Ta4MnRu (Pmmn) by PET-OMat-S (machine-learned potential) → volume 16.2 Å³ per atom
triclinic Cu$_2$ZnCdGa$_2$S$_6$ (P1), ε$_{biax}$ = -1.2% in the (001) plane by r²SCAN → volume 19.5 Å³ per atom
TaAl8 (I4/mmm), on the lattice of CrAl8 by HSE → density of states within about 0.2 eV of the Fermi level 0.491 states/eV per atom
trigonal MoTi$_2$SnS$_8$ (P3m1) by r²SCAN (remark: doubtful: it includes the strain energy of another functional's geometry) → formation energy -1.02 eV per atom
MgScTi4Ni6 (I4/mmm), -2.4% uniaxial strain along [110] by revTPSS → density of states within about 0.4 eV of the Fermi level 1.023 states/eV per atom
orthorhombic Lu$_4$AsTe$_3$ (Cmmm), in the Sc$_4$AsTe$_3$ lattice by GGA-PBEsol → density of states within about 0.2 eV of the Fermi level 0.344 states/eV per atom
tetragonal Sr$_2$Zn$_3$Ge$_5$ (P$\bar{4}$m2) by PET-MAD-S 1.6 (machine-learned potential) → lowest optical phonon at the zone centre (negative if imaginary) -41.18 cm⁻¹
tetragonal Tl$_2$SCl$_4$Br$_2$ (I4/mmm) by HSE → calculated smallest direct gap 2.871 eV, shear modulus (Hill average) 6.63 GPa, Young's modulus (Hill average) 17.09 GPa, elastic constant C11 22.80 GPa, elastic constant C12 7.83 GPa, elastic constant C13 9.80 GPa